First-principles data

Crystal  System  Theory  Result
P42/nmc tetragonal ZrO2 containing 3.12% lanthanum and 3.12% niobium on the metal sites  relaxed lattice parameters and positions (zero stress), one Zr30LaNbO64 SQS, no configurational averaging  r2SCAN+rVV10  ECN(La) 7.8; average bond length of La 2.398 Å; ECN(Zr) 6.6; average bond length of Zr 2.153 Å; ECN(Nb) 4.2; average bond length of Nb 1.913 Å
tetragonal (P42/nmc) Hf0.5Zr0.5O2 with La on 6.25% of the cation sites, Y on 6.25% of the cation sites and compensating vacancies on 3.12% of the O sites  stress-free, one quasi-random Hf14Zr14La2Y2O62 cell  r2SCAN+rVV10  ECN(La) 7.9; average bond length of La 2.425 Å; ECN(Hf) 6.5; average bond length of Hf 2.137 Å; ECN(Zr) 6.9; average bond length of Zr 2.162 Å